Simulation summary

Formula  Space group  System  Theory  Isomer shift against NpAl2 (Np) [mm/s]
CsNpCl6  R-3m  237Np Mössbauer spectrum  r2SCAN meta-GGA  -26
LaNpSn₆  P4/mmm  Mössbauer signal from 237Np nuclei  r2SCAN meta-GGA  21
AuNpI5  C2/c  237Np Mössbauer spectrum  r2SCAN+rVV10  6
F₈NpRb₂  I4/mmm  Mössbauer signal from 237Np nuclei  r2SCAN meta-GGA  -59